H/TiN(100) at a coverage of 2.8 atoms/nm² on the initially bare surface, recoil ejection of TiH from the surface, 0.71 nm² cell, 0 K, initial velocity along the outward normal given to the whole TiH unit, which is anchored by 5 Ti-N bonds and whose Ti sits 1.74 Å below the top atom | r²SCAN+rVV10 on r²SCAN geometries (remark: not checked against measurements) | frozen-atom removal energy (to take neutral TiH far away with every atom frozen): 8.83 eV
α-cristobalite SiO2(101) with a single-silanol density of 4.9 nm⁻², plus 4.9 HF/nm², recoil ejection of F from the surface, kick along the outward normal to the F atom, which has no covalent bonds to the surface and lies 1.97 Å below the highest atom, 1.63 nm² cell at 0 K | RPBE on r²SCAN geometries (remark: not checked against measurements; it's an ion on the surface but leaves neutral, so this includes moving an electron) | frozen-atom removal energy (to take neutral F far away with every atom frozen): 6.69 eV
Si0.5Ge0.5(100)-(2×1), with one H on each dimer atom, then modified (added O: 13.1 per nm²), recoil ejection of Si(OH)2 from the surface, kick along the outward normal to the group Si(OH)2 as a whole, which has 2 Si-O bonds to the surface and whose Si lies 1.80 Å below the highest atom, 1.22 nm² cell at 0 K | PBEsol on r²SCAN geometries (remark: not checked against measurements) | frozen-atom removal energy (to take neutral Si(OH)2 far away with every atom frozen): 9.22 eV
initially bare Cu(111), then modified (added Cl: 13.7 per nm²), recoil ejection of Cu from the surface, kick along the outward normal to the Cu atom, which has 4 Cu-Cl bonds to the surface and lies 1.10 Å below the highest atom, 0.66 nm² cell at 0 K | PBEsol on r²SCAN geometries (remark: the same calculation in r2SCAN missed its lab check on differences between elements' cohesive energies) | frozen-atom removal energy (to take neutral Cu far away with every atom frozen): 5.26 eV
pristine Pt(110), recoil ejection of Pt from the surface, out-of-plane outward kick to the highest-lying Pt, surface bonds 7 Pt-Pt, 0.87 nm² cell, T 0 K | RPBE on r²SCAN geometries (remark: the same calculation in r2SCAN missed its lab check on differences between elements' cohesive energies) | frozen-atom removal energy (to take neutral Pt far away with every atom frozen): 5.02 eV
aminated monoclinic HfO2(001), with 3.8 bridging NH2 and 3.8 bridging OH per nm², then modified (NH2 replaced by Cl: 3.8 per nm²), recoil ejection of HfCl from the surface, outward-normal kick to the whole HfCl group incl. shared ligands, 5 Hf-O and 1 Cl-Hf bonds to the surface, Hf 2.26 Å below the highest atom, 1.06 nm² cell, 0 K | RPBE on r²SCAN geometries (remark: not checked against measurements) | frozen-atom removal energy (to take neutral HfCl far away with every atom frozen): 17.48 eV
H-terminated Si(111) (one H per surface Si) after addition of 3.5 HF per nm², recoil ejection of H from the surface, outermost H atom with 1 H-Si bond to the surface, recoil along the outward surface normal, 1.15 nm² cell, 0 K | PBEsol on r²SCAN geometries (remark: the same calculation in r2SCAN missed its lab check on differences between elements' cohesive energies) | frozen-atom removal energy (to take neutral H far away with every atom frozen): 3.86 eV
rearranged form of amorphous InGaZnO4 with OH, then modified (added HF: 0.9 per nm²), recoil ejection of GaF from the surface, kick along the outward normal to the group GaF as a whole, which has 4 Ga-O bonds to the surface and whose Ga lies 1.70 Å below the highest atom, 1.16 nm² cell at 0 K | r²SCAN (remark: not checked against measurements; a learned potential made the glass) | frozen-atom removal energy (to take neutral GaF far away with every atom frozen): 8.63 eV
fluorinated α-Al2O3(0001), with 5.1 terminal F and 5.1 bridging F per nm², recoil ejection of AlF from the surface, kick along the outward normal to the group AlF as a whole with ligands that it shared with its neighbours, which has 5 Al-O and 2 F-Al bonds to the surface and whose Al lies 3.24 Å below the highest atom, 1.37 nm² cell at 0 K | PBEsol on r²SCAN geometries (remark: not checked against measurements) | frozen-atom removal energy (to take neutral AlF far away with every atom frozen): 13.74 eV
initially bare Al(100), then modified (added F: 18.9 per nm²), recoil ejection of F from the surface, kick along the outward normal to the F atom, which has 1 F-Al bond to the surface and lies 0.01 Å below the highest atom, 1.27 nm² cell at 0 K | r²SCAN (remark: this method missed its lab check on differences between elements' cohesive energies) | frozen-atom removal energy (to take neutral F far away with every atom frozen): 7.22 eV
MoS2 monolayer after addition of F at an areal density of 5.7 per square nanometre, recoil ejection of MoF6S2 from the surface, MoF6S2 recoiling as a unit along the outward normal, bound to the surface by 1 Mo–S bond, its Mo initially 2.59 Å below the uppermost atom, 1.40 nm² supercell at 0 K | r²SCAN+rVV10 on r²SCAN geometries (remark: not checked against measurements) | frozen-atom removal energy (to take neutral MoF6S2 far away with every atom frozen): 1.23 eV
fluorinated anatase TiO2(001), with 4.7 terminal F per nm², recoil ejection of Ti from the surface, 1.28 nm² slab at 0 K, Ti launched along the outward normal from 1.67 Å below the top atom, 5 bonds to substrate O | HSE06 on r²SCAN geometries (remark: not checked against measurements; the free atom's calculated spin isn't the real one's) | frozen-atom removal energy (to take neutral Ti far away with every atom frozen): 21.61 eV
GaN(0001), with H on three in four of the top Ga atoms, recoil ejection of GaH from the surface, 1.05 nm² cell, 0 K, initial velocity along the outward normal given to the whole GaH unit, which is anchored by 3 Ga-N bonds and whose Ga sits 1.55 Å below the top atom | RPBE on r²SCAN geometries (remark: not checked against measurements) | frozen-atom removal energy (to take neutral GaH far away with every atom frozen): 6.31 eV
initially bare Mo(110), then modified (added F: 1.2 per nm²), recoil ejection of MoF from the surface, kick along the outward normal to the group MoF as a whole with ligands that it shared with its neighbours, which has 10 Mo-Mo and 2 F-Mo bonds to the surface and whose Mo lies 1.48 Å below the highest atom, 0.84 nm² cell at 0 K | PBEsol on r²SCAN geometries (remark: the same calculation in r2SCAN missed its lab check on differences between elements' cohesive energies) | frozen-atom removal energy (to take neutral MoF far away with every atom frozen): 10.05 eV
4H-SiC(0001), with one H on each top Si atom, recoil ejection of C from the surface, kick along the outward normal to the C atom, which has 4 C-Si bonds to the surface and lies 2.10 Å below the highest atom, 0.98 nm² cell at 0 K | PBEsol on r²SCAN geometries (remark: not checked against measurements) | frozen-atom removal energy (to take neutral C far away with every atom frozen): 13.35 eV
HF-modified (5.2 nm⁻²) reconstructed a-Si3N4 surface with NH2 and NH, recoil ejection of SiF(NH2)2 from the surface, SiF(NH2)2 recoiling as a unit along the outward normal, bound to the surface by 1 Si–N bond, its Si initially 1.87 Å below the uppermost atom, 1.16 nm² supercell at 0 K | PBEsol on r²SCAN geometries (remark: not checked against measurements; a learned potential made the glass) | frozen-atom removal energy (to take neutral SiF(NH2)2 far away with every atom frozen): 5.67 eV
initially bare cubic TaN(100), then modified (added O: 5.2 per nm²), recoil ejection of O from the surface, kick along the outward normal to the O atom, which has 2 O-Ta bonds to the surface and is outermost, 0.77 nm² cell at 0 K | RPBE on r²SCAN geometries (remark: not checked against measurements) | frozen-atom removal energy (to take neutral O far away with every atom frozen): 7.58 eV
(100) germanium substrate, originally bare with buckled dimers in a p(2×2) pattern, that has taken up 6.3 × 10¹⁴ Br atoms cm⁻², recoil ejection of GeBr from the surface, recoil group: whole GeBr, direction: outward normal, Ge-Ge bonds to surface: 3, depth of group's Ge below highest atom: 2.18 Å, cell: 1.28 nm², temperature: 0 K | r²SCAN (remark: this method missed its lab check on differences between elements' cohesive energies) | frozen-atom removal energy (to take neutral GeBr far away with every atom frozen): 4.79 eV
AlN(0001) terminated by OH on 75 % and H2O on 25 % of the top-layer Al atoms, recoil ejection of N from the surface, 1.00 nm² slab at 0 K, N launched along the outward normal from 2.87 Å below the top atom, 4 bonds to substrate Al | HSE06 on r²SCAN geometries (remark: not checked against measurements) | frozen-atom removal energy (to take neutral N far away with every atom frozen): 11.29 eV
bare bixbyite In2O3(111), recoil ejection of O from the surface, O on top of the slab, bound to the surface by 3 O-In bonds, kicked 50° off the outward normal along a random unobstructed azimuth, 1.78 nm² lateral cell, 0 K | RPBE on r²SCAN geometries (remark: not checked against measurements; not converged with the k-mesh) | frozen-atom removal energy (to take neutral O far away with every atom frozen): 5.28 eV